tetragonal (P42/nmc) Hf0.5Zr0.5O2 with Al on 6.25% of the cation sites, Ge on 3.12% of the cation sites and compensating vacancies on 1.56% of the O sites, stress-free, one quasi-random Zr15Hf14Al2GeO63 cell | DFT-PBEsol (remark: not checked against measurements; the tetragonal cell is distorted, and is tetragonal only on average) | calculated E_gap (counting any defect levels) 3.89 eV
the reaction H2* → 2 H* on Si-terminated tetragonal MoSi2(112) precovered with 9.7 H per nm², 1.24 nm² cell | harmonic transition-state theory on optB88-vdW//rev-vdW-DF2 (remark: the same calculation in rev-vdW-DF2 missed its lab check on clean surfaces' barriers; the barrier may be too high, as the path starts above the reactants' lowest state; the surface itself rearranges; the layer rearranges into a higher form than its reference, and a lower one may exist; DFT didn't follow the whole path) | log10 of the forward rate coefficient in s⁻¹ at 200 °C -4.1 | log10 of the forward rate coefficient in s⁻¹ at 300 °C -1.6 | log10 of the forward rate coefficient in s⁻¹ at 400 °C 0.1 | decadic logarithm of the reactive sticking coefficient at 300 °C in the absence of blocking by the layer -12.8
α-cristobalite SiO2(101) surface with 4.9 single silanols/nm², etch step (*O)2TiF2 + H2O(g) → (*O)TiF2(OH) + *OH (H2O breaking the Ti-O back bond; once the site has reacted with 1 HF; Ti in place of the reacting Si atom; the site also has a dative bond to *OH), 1.63 nm² cell | r2SCAN+rVV10 | vacuum-aligned HOMO level of the starting slab -8.30 eV | vacuum-referenced lowest unoccupied eigenvalue of the slab prior to the step -3.74 eV | outward dipole moment of the cell with the products adsorbed, relative to the unreacted surface 0.52 e Å
reaction CFBr3(g) → CBr3(g) + F(g) | ωB97M-V//ωB97X-D3(BJ) (remark: not checked against measurements) | bond dissociation energy at 0 K 4.49 eV
h-BN [#194], W at an interstitial site | r2SCAN+rVV10 | tungsten Bader net charge at a total defect charge of +3 1.76 e | tungsten Bader net charge at a total defect charge of +2 1.43 e | tungsten Bader net charge at a total defect charge of +1 1.13 e | tungsten Bader net charge at a total defect charge of 0 0.74 e
the gas-phase ligand exchange RuCl4 + AlH3 → RuHCl3 + AlH2Cl | PBE0-D3(BJ)//ωB97X-D3(BJ) (remark: not checked against measurements; a ground state's spin is unsure) | ΔrH(298 K) -142.6 kJ mol⁻¹
Hf(OiPr)4 adsorbed on TiN(111), with a full layer of O in the places of the next N, and H on one O in three, coverage 0.62 per nm², intact | vdW-DF2 (remark: an idealized termination) | minimum Hf-O distance between adsorbate Hf and surface O 2.32 Å
clean (110)-oriented RuAl surface, surface Ru atom (bonded to H, 6 Al and 4 Ru, and to Cl of the adsorbate; 0.1 Å above the adsorbate-free surface's top heavy atom) beside reacted HCl (split into Cl (on Al and Ru) and H (on Ru)), coverage 1.00 per nm² | PBEsol ΔSCF on r2SCAN+rVV10 geometries (remark: its lab check passed, but had no case like this; its calibration, in a metal, may not carry over; other products may be lower) | Ru 3d5/2 BE (vs. EF, one-point calibration to experiment) 278.80 eV
the reaction CHCCHCHCCH* → CHCCHCHCC* + H* on Ru(10-11) | optB88-vdW//rev-vdW-DF2 (remark: the same calculation in rev-vdW-DF2 missed its lab check) | activation energy from the adsorbed reactant 0.57 eV | transition-state energy referenced to the vapour-phase reactant -5.79 eV
NH3-induced splitting of Si(GeH3)(OH)2-GeH3 (SiGe model cluster) at its Si–Ge bond under aqueous conditions, 3 further explicit waters, etchant at 1 mol/L, associative path | r2SCAN-D4/SMD//B3LYP-D4 (remark: this method missed its lab check) | G_rel of the reactant complex (RC) at 25 °C, with the infinitely separated reactants set to zero 5.9 kJ mol⁻¹ | first transition-state free energy referenced to the reactants at infinite separation (silicon–nitrogen bond formation, 25 °C) 46.0 kJ mol⁻¹ | free-energy difference at 25 °C (first intermediate, an adduct, minus separated reactants) 41.4 kJ mol⁻¹ | relative Gibbs energy ΔG of INT2 (bond cleaved, incoming group bound to the central atom, 25 °C, separated reactants as zero) 64.0 kJ mol⁻¹ | Gibbs free energy of TS3 (H transfer) relative to the separated reactants at 25 °C 58.2 kJ mol⁻¹ | ΔG(separated reactants → product complex) at 25 °C -33.3 kJ mol⁻¹
an O vacancy near the interface of SiO2 on the polar faces of GaN, 4.4 Å into the amorphous SiO2 from interface 1, the Ga face, (0001), of GaN against SiO2, at a site bonded to 2 Si | TASK (remark: one site in one model; a metastable level in HSE06; a nearby site is lower; a lower state of another sort isn't counted; the same calculation in HSE06 missed its lab check) | trap energy ET − EV for the +1/0 transition, with respect to the GaN valence band 0.81 eV
aqueous reaction H11N7Si4 (SMILES N[Si]12N[SiH]3N[SiH](N[SiH](N3)N1)N2) + H3PO4 → H14N7O4PSi4 (SMILES N[SiH]1N[SiH]2N[SiH](N1)N[Si](N)(OP(=O)(O)O)N2), undissociated molecules at 1 mol/L in pure water, no explicit solvent | r2SCAN-D4/SMD//B3LYP-D4 (remark: checked against only a few measurements) | reaction Gibbs energy ΔrG at 25 °C -142.7 kJ mol⁻¹
N in bcc Mo (at the Σ3 (110) twist GB), 1.19 solute atoms per nm² | DFT-r2SCAN (remark: this method missed its lab check) | lowest segregation energy E_seg,min with respect to the most stable solute site in bulk Mo (negative if bound) -1.38 eV
the aqueous cleavage of the Ge-O bond of Ge(OH)3-OGe(OH)3 (a cluster model of GeO2) by water (helped by NH3), 3 further explicit waters, etchant at 1 mol/L, associative path | LC-ωPBE-D3(BJ)/SMD//B3LYP-D4 (remark: this method missed its lab check; the change with temperature is unreliable) | log10 of the Eyring rate constant per bond (s⁻¹) at 80 °C and 1 M etchant 5.5
zinc-blende InP, interstitial In, charge +2, spin 1/2, about Td symmetry, nucleus: In with 4 P at 2.54 to 2.64 Å, 5.26 Å from the atom with the most spin, mean of 4 alike | DFT-HSE06 (remark: the isotropic part lacks core polarization) | A_iso(¹¹⁵In) 374 MHz | anisotropic ¹¹⁵In hyperfine interaction constant b (A∥ = a + 2b) 28.6 MHz
Si3Ge (P-4m2) doped with aluminum to 2.5×10²⁰ cm⁻³ (0.694% of the silicon sites), ordered alloy, periodic array of neutral dopants, site beside 2 Si and 2 Ge, at the undoped r2SCAN lattice, site symmetry mm2, no spin-orbit coupling | LAK on r2SCAN geometries (remark: the same calculation in HSE06 missed its lab check; another form is close in energy, and other methods may prefer it) | m*_opt along c (rigid-band model of the undoped host at the same hole density) 0.330 m0 | Drude optical mass transverse to c for the rigid valence bands of the undoped host with the same number of holes 0.332 m0